Computed values

Q: What does r²SCAN give for monoclinic Sr2Pd2Ag [C2/c, No. 15]?
A: The per-atom electron population of the occupied Pd(4d) states is 9.7, the DOS-weighted average of E − E_F over occupied Pd 4d states is -2.63 eV, the per-atom electron population of the occupied Ag(4d) states is 9.9 and the DOS-weighted average of E − E_F over occupied Ag 4d states is -4.89 eV.

Task: estimate the r²SCAN result for Ag2GaAl3 [P63/mmc].
Answer: per-atom electron population of the occupied Al(3p) states 2.2 and DOS-weighted average of E − E_F over occupied Al 3p states -4.25 eV

Q: What does r²SCAN give for monoclinic NaSr2NpO6 [P21/c, No. 14]?
A: The per-atom electron population of the occupied Np(6d) states is 1.8, the centroid of the occupied Np 6d PDOS (E_VBM = 0) is -3.07 eV, the per-atom electron population of the occupied Np(5f) states is 3.5, the centroid of the occupied Np 5f PDOS (E_VBM = 0) is -1.88 eV, the per-atom electron population of the occupied O(2p) states is 4.8 and the centroid of the occupied O 2p PDOS (E_VBM = 0) is -1.77 eV.

Task: estimate the r2SCAN+rVV10 result for monoclinic RhIrSb6 [C2/m, No. 12].
Answer: per-atom electron population of the occupied Sb(5p) states 3.2 and DOS-weighted average of E − E_F over occupied Sb 5p states -3.70 eV

Task: estimate the r2SCAN+rVV10 result for monoclinic Ba2SrZn2P4 [C2/m, No. 12].
Answer: per-atom electron population of the occupied Ba(5p) states 6.0, centroid of the occupied Ba 5p PDOS (E_VBM = 0) -13.47 eV, per-atom electron population of the occupied Zn(3d) states 10, centroid of the occupied Zn 3d PDOS (E_VBM = 0) -7.44 eV, per-atom electron population of the occupied P(3p) states 4.6 and centroid of the occupied P 3p PDOS (E_VBM = 0) -2.60 eV

Q: What does r²SCAN give for tetragonal BaCu2GaSn [P4/nmm, No. 129]?
A: The per-atom electron population of the occupied Ga(4p) states is 2.8, the DOS-weighted average of E − E_F over occupied Ga 4p states is -2.34 eV, the per-atom electron population of the occupied Sn(5s) states is 1.6, the DOS-weighted average of E − E_F over occupied Sn 5s states is -7.16 eV, the per-atom electron population of the occupied Sn(5p) states is 3.1 and the DOS-weighted average of E − E_F over occupied Sn 5p states is -2.73 eV.

Q: What does r2SCAN+U give for triclinic TlV4O10 [P-1, No. 2]?
A: The per-atom electron population of the occupied Tl(6s) states is 1.9, the centroid of the occupied Tl 6s PDOS (E_VBM = 0) is -3.47 eV, the per-atom electron population of the occupied Tl(6p) states is 0.4, the centroid of the occupied Tl 6p PDOS (E_VBM = 0) is -4.62 eV, the per-atom electron population of the occupied V(3d) states is 2.9 and the centroid of the occupied V 3d PDOS (E_VBM = 0) is -4.74 eV.

Task: estimate the r2SCAN+rVV10 result for monoclinic C5H9N5S [P21/c, No. 14].
Answer: per-atom electron population of the occupied C(2p) states 2.4, centroid of the occupied C 2p PDOS (E_VBM = 0) -5.81 eV, per-atom electron population of the occupied H(1s) states 0.5, centroid of the occupied H 1s PDOS (E_VBM = 0) -6.74 eV, per-atom electron population of the occupied N(2p) states 3.9 and centroid of the occupied N 2p PDOS (E_VBM = 0) -4.77 eV

Task: estimate the r2SCAN+rVV10 result for triclinic C7H3FIN [P-1, No. 2].
Answer: per-atom electron population of the occupied C(2p) states 2.6, centroid of the occupied C 2p PDOS (E_VBM = 0) -4.88 eV, per-atom electron population of the occupied H(1s) states 0.7, centroid of the occupied H 1s PDOS (E_VBM = 0) -5.66 eV, per-atom electron population of the occupied N(2p) states 3.5 and centroid of the occupied N 2p PDOS (E_VBM = 0) -3.32 eV

Q: What does r²SCAN give for monoclinic La8Mg2Al [C2/m, No. 12]?
A: The per-atom electron population of the occupied La(5d) states is 2.4, the DOS-weighted average of E − E_F over occupied La 5d states is -0.98 eV, the per-atom electron population of the occupied La(4f) states is 0.1, the DOS-weighted average of E − E_F over occupied La 4f states is -0.63 eV, the per-atom electron population of the occupied Al(3p) states is 2.1 and the DOS-weighted average of E − E_F over occupied Al 3p states is -1.29 eV.

Q: What does r2SCAN+rVV10 give for monoclinic La6InBi2Te3 [C2/m, No. 12]?
A: The per-atom electron population of the occupied Te(5s) states is 1.6, the DOS-weighted average of E − E_F over occupied Te 5s states is -11.97 eV, the per-atom electron population of the occupied Te(5p) states is 4.4 and the DOS-weighted average of E − E_F over occupied Te 5p states is -3.73 eV.

Task: estimate the r²SCAN result for tetragonal CaSc4Ni5 [P4/mmm, No. 123].
Answer: per-atom electron population of the occupied Sc(3d) states 2.0, DOS-weighted average of E − E_F over occupied Sc 3d states -2.16 eV, per-atom electron population of the occupied Ni(3d) states 8.9 and DOS-weighted average of E − E_F over occupied Ni 3d states -1.95 eV

Task: estimate the r²SCAN result for tetragonal MgGaRhO4 [P4122, No. 91].
Answer: per-atom electron population of the occupied Ga(4s) states 0.5, centroid of the occupied Ga 4s PDOS (E_VBM = 0) -6.76 eV, per-atom electron population of the occupied Ga(4p) states 0.7, centroid of the occupied Ga 4p PDOS (E_VBM = 0) -5.39 eV, per-atom electron population of the occupied Rh(4d) states 7.3 and centroid of the occupied Rh 4d PDOS (E_VBM = 0) -2.06 eV

Task: estimate the r²SCAN result for Sc2Mg2AuCd3 [P-4m2].
Answer: per-atom electron population of the occupied Sc(3d) states 2.3, DOS-weighted average of E − E_F over occupied Sc 3d states -1.62 eV, per-atom electron population of the occupied Au(5d) states 9.7, DOS-weighted average of E − E_F over occupied Au 5d states -4.95 eV, per-atom electron population of the occupied Cd(4d) states 9.9 and DOS-weighted average of E − E_F over occupied Cd 4d states -9.27 eV

Task: estimate the r²SCAN result for tetragonal YbPb [P4/mmm, No. 123].
Answer: per-atom electron population of the occupied Yb(5d) states 1.7, DOS-weighted average of E − E_F over occupied Yb 5d states -3.51 eV, per-atom electron population of the occupied Yb(4f) states 13.8, DOS-weighted average of E − E_F over occupied Yb 4f states -0.44 eV, per-atom electron population of the occupied Pb(6s) states 1.4 and DOS-weighted average of E − E_F over occupied Pb 6s states -8.76 eV

Q: What does r2SCAN+rVV10 give for C2H7NS [Cc]?
A: The per-atom electron population of the occupied C(2p) states is 2.9, the centroid of the occupied C 2p PDOS (E_VBM = 0) is -5.85 eV, the per-atom electron population of the occupied H(1s) states is 0.6, the centroid of the occupied H 1s PDOS (E_VBM = 0) is -6.52 eV, the per-atom electron population of the occupied N(2p) states is 3.7 and the centroid of the occupied N 2p PDOS (E_VBM = 0) is -7.99 eV.